Simulation summary

Q: What does hybrid DFT (HSE06) give for a neutral vacant Zr site (site 2 of 2) in Zr2TiGeO8 (space group Cmm2) (24-atom cell)?
A: The computed max. energy gap near E_F is 2.236 eV, the computed HOMO-LUMO energy gap ΔE_HL is 2.236 eV, the net spin magnetization integrated over the cell is 4 μ_B and the maximum atom-resolved spin moment is 0.994 μ_B.

Q: What does r2SCAN+D3(BJ) give for a Cl-for-Se substitution (site 2 of 3) in V2Sn2S5Se3 (space group Pm) (1 in 6)?
A: The ΔE_sub is -1.59 eV.